First-principles data

Calculations on orthorhombic TiTaO₄ (space group Cmmm, no. 65) (at 5 GPa) with DFT-PBEsol yield a lattice constant a of 6.581 Å, a lattice constant b of 6.703 Å, a lattice constant c of 2.963 Å, a density of 7.439 g/cm³, a mean distance to the nearest neighbour of 1.980 Å and a shortest distance from O to its first shell of neighbours of 1.975 Å.

Calculations on Fe4Co (space group Fmmm) with DFT-PBEsol yield a lattice constant a of 2.784 Å, a lattice constant b of 3.960 Å, a lattice constant c of 19.79 Å, a density of 8.596 g/cm³, a mean distance to the nearest neighbour of 2.415 Å and a shortest distance from Fe to its first shell of neighbours of 2.411 Å.

With rev-vdW-DF2, we obtain for Mo2STe3 (space group P3m1) a lattice constant a of 3.438 Å, a lattice constant c of 13.61 Å, a density of 7.231 g/cm³, a mean distance to the nearest neighbour of 2.632 Å, a shortest distance from Mo to its first shell of neighbours of 2.458 Å and a longest distance from Mo to its first shell of neighbours of 2.734 Å.

Calculations on trigonal Cr₅Te₈ (space group P3̄m1, no. 164) (at 2 GPa) with DFT-PBE yield a lattice constant a of 7.839 Å, a lattice constant c of 5.872 Å, a density of 6.806 g/cm³, a mean distance to the nearest neighbour of 2.703 Å, a shortest distance from Cr to its first shell of neighbours of 2.700 Å and a longest distance from Cr to its first shell of neighbours of 2.936 Å.